First-principles data

TiN(001)/Ta₂C(011̄1) (anti-CdI2 structure) was studied in r2SCAN+rVV10, where its work of separation equals 2.90 J/m², its work of adhesion (at most twice the metal's surface energy) equals 2.90 J/m², its contact angle equals 51.3 degrees and its spacing equals 2.11 Å.

Fm-3m Pt(111) on P21/c MoO2(010), fit 2 was studied in r2SCAN+rVV10, where its work of separation equals 1.98 J/m², its shortest distance across equals 2.01 Å and its contact potential equals -0.275 eV.